Computed values

Hg5S2Se3 (R3m); PBEsol (remark: without LO-TO splitting); highest Γ-point phonon frequency: 267 cm⁻¹
cubic Cs₂RbPF₆ (Fm3̄m, #225); HSE06 (remark: without LO-TO splitting); highest Γ-point phonon frequency: 479 cm⁻¹